Computed values

monoclinic HfO2 (P2_1/c), C–Ti defect pair (C_O–Ti_Hf), charge -1, spin 1/2, on the O site with 4 Hf at a mean 2.20 Å, about C1 symmetry, nucleus: Ti with 6 O at 1.93 to 2.36 Å and 1 C at 1.98 Å, part of the defect, 1.98 Å from the atom with the most spin by DD-PBE0 on HSE06 geometries (remark: transition-metal guests' couplings missed their lab check; this charge is never the stable one; much of the isotropic part may be the PAW potential's error; the orbital term is left out, and may be large) → isotropic ⁴⁷Ti hyperfine coupling a 1.66 MHz
rutile TiO2 (P4_2/mnm), Ti-site Fe, charge -1, spin 5/2, about D2h symmetry, nucleus: Ti with 6 O at 1.92 to 2.00 Å, 2.96 Å from the atom with the most spin, mean of 2 alike by DD-PBE0 on HSE06 geometries (remark: hardly checked against measurements for such a metal) → isotropic ⁴⁷Ti hyperfine coupling a -0.59 MHz, axial ⁴⁷Ti hyperfine coupling b (A∥ = a + 2b) -0.18 MHz